Calculated properties

Crystal, Space group, System, Method, Remark, Result
PN2F5, P1, at 3 GPa, r²SCAN+D3(BJ), doubtful, computed band-gap energy 7.99 eV
intermetallic Ba2Zn3Ag, #166, -, N12, -, average DOS within approximately ±0.2 eV of the Fermi level 0.884 states/eV per atom